Calculated properties

## NiBaSe2O8 (space group R-3), O_i^0, 36-atom simulation cell
PBEsol+DMFT results
maximum long-time d-shell magnetic moment in the paramagnetic phase: 1.885 μB
largest instantaneous d-shell magnetic moment: 1.918 μB

## MnPd9Au2 (space group P4/mmm), Zn substituting for Au, 1 in 4
PBEsol+DMFT results
maximum long-time d-shell magnetic moment in the paramagnetic phase: 3.961 μB
largest instantaneous d-shell magnetic moment: 4.038 μB

## CoPt4 (space group C2/m)
PBEsol+DMFT results
maximum long-time d-shell magnetic moment in the paramagnetic phase: 1.657 μB
largest instantaneous d-shell magnetic moment: 1.925 μB

## Fe4Cs2Sb3P (space group Amm2)
PBEsol+DMFT results
maximum long-time d-shell magnetic moment in the paramagnetic phase: 0.915 μB
largest instantaneous d-shell magnetic moment: 1.963 μB
quasiparticle mass renormalization: 2.311

## Ta2W2S7Te (space group P1), Nb substituting for Ta (4-fold site), 1 in 4
PBEsol+DMFT results
maximum long-time d-shell magnetic moment in the paramagnetic phase: 0.139 μB
largest instantaneous d-shell magnetic moment: 1.701 μB

## CsCl-type GaCo
PBEsol+DMFT results
maximum long-time d-shell magnetic moment in the paramagnetic phase: 0.207 μB
largest instantaneous d-shell magnetic moment: 1.369 μB

## PdRuZr2 (space group P4/mmm)
PBEsol+DMFT results
maximum long-time d-shell magnetic moment in the paramagnetic phase: 0.026 μB
largest instantaneous d-shell magnetic moment: 1.479 μB

## Ni4CaSrF12 (space group C2/m)
PBEsol+DMFT results
maximum long-time d-shell magnetic moment in the paramagnetic phase: 1.932 μB
largest instantaneous d-shell magnetic moment: 1.949 μB

## Mn3Y3S8 (space group R-3m), S_Mn^0 (6-fold site), 28-atom simulation cell
PBEsol+DMFT results
remark: not the ground state
maximum long-time d-shell magnetic moment in the paramagnetic phase: 4.491 μB
largest instantaneous d-shell magnetic moment: 4.539 μB

## RhTa (space group P4/nmm)
PBEsol+DMFT results
maximum long-time d-shell magnetic moment in the paramagnetic phase: 0.067 μB
largest instantaneous d-shell magnetic moment: 1.244 μB
quasiparticle mass renormalization: 1.070

## K2NiF4-type Ca2SiO4 (space group I4/mmm), Ni substituting for Ca, 10% Ni
PBEsol+DMFT results
maximum long-time d-shell magnetic moment in the paramagnetic phase: 1.922 μB
largest instantaneous d-shell magnetic moment: 1.942 μB

## divanadium phosphide (V2P) (space group Pnma)
PBEsol+DMFT results
maximum long-time d-shell magnetic moment in the paramagnetic phase: 0.223 μB
largest instantaneous d-shell magnetic moment: 1.870 μB

## Ir2WV (space group Imma)
PBEsol+DMFT results
maximum long-time d-shell magnetic moment in the paramagnetic phase: 0.197 μB
largest instantaneous d-shell magnetic moment: 1.827 μB
quasiparticle mass renormalization: 1.110

## AlCu3Ti2 (space group P63/mmc), Ga_Al, 1 out of 6
PBEsol+DMFT results
maximum long-time d-shell magnetic moment in the paramagnetic phase: 0.719 μB
largest instantaneous d-shell magnetic moment: 1.764 μB

## A15 IrMo3, Pb_Ir, Pb doping level: 25%
PBEsol+DMFT results
maximum long-time d-shell magnetic moment in the paramagnetic phase: 0.088 μB
largest instantaneous d-shell magnetic moment: 1.774 μB

## Co2FeAl (space group Fm-3m), Mo substituting for Fe, 1 in 8
PBEsol+DMFT results
maximum long-time d-shell magnetic moment in the paramagnetic phase: 2.538 μB
largest instantaneous d-shell magnetic moment: 2.754 μB